{"compound": "layered Ruddlesden-Popper perovskite Ba2ZrO4", "system": "(001) film at -2% biaxial strain, space group I4/mmm", "method": "DD-PBE0 on r2SCAN+rVV10 geometries", "remark": "not checked against measurements", "computed electronic band gap [eV]": 5.25}
{"compound": "gaseous AsH2(OSiMe3)", "system": "name: (trimethylsiloxy)arsine", "method": "ωB97M-V without VV10//ωB97X-D3(BJ)", "total dipole moment [D]": 1.03}
{"compound": "wurtzite AlN", "system": "N–N defect pair (N_i–N_i), charge -2, atom: N with 1 N at 1.52 Å and 4 Al at 1.77 to 2.11 Å, part of the defect", "method": "PBEsol ΔSCF on r2SCAN geometries", "remark": "such values missed their lab check", "N 1s core-electron binding energy shift (ΔCEBE) relative to the pristine lattice [eV]": -1.04}
{"compound": "N_O in the TiN(001)/a-HfO2/TiN(001) stack with 5.2 excess O per nm²", "system": "2.1 Å from the electrode's outer plane at interface 1, at a site bonded to 1 Hf + 1 Ti, 8.6×10¹³ per cm²", "method": "r2SCAN", "remark": "one site in one model; not checked against measurements", "formation energy at the metal gate Fermi level, chemical potentials from N2 and O2 molecules [eV]": 4.19}